DFT results

DFT (r2SCAN) run on HfNi4Al3 (R-3m) finished: density of states at the Fermi energy including spin-orbit interaction = 0.53 per eV per atom, cohesive energy with SOC = 4.99 eV/atom
r2SCAN+rVV10 run on PbInBrF2 (P21/m) finished: effective hole mass parallel to a = 1.4 m0, hole effective mass along the b axis = 2.2 m0, hole effective mass perpendicular to the ab plane = 47 m0